Simulation summary

According to LAK on r2SCAN geometries, a Ga atom (bonded to 4 O; 3.41 Å from the defect) at interstitial H (charge +1; as a hydroxyl; nearest metals Ga at 2.4 Å, Zn at 2.5 Å, Ga at 2.7 Å, Ga at 3.4 Å and Zn at 3.5 Å) in a-InGaZnO₄ at a low density of 5.24 g/cm³ (remark: such values missed their lab check; a learned potential made the glass) has a ⁷¹Ga quadrupole coupling C_Q (eQV_zz/h) of 15.2 MHz.